First-principles data

r2SCAN run on barium thallium antimonide BaTlSb (space group Cmc2₁) finished: average high-frequency dielectric constant = 12.26, directionally averaged long-wavelength refractive index = 3.502
PBEsol run on aluminum gallium nitride Al₄GaN₅ (space group Immm), -3.6% equibiaxial strain in (001) finished: minimum optical phonon frequency ω_min at the Γ point (imaginary modes negative) = 174.4 cm^-1, average high-frequency dielectric constant = 5.436, directionally averaged long-wavelength refractive index = 2.332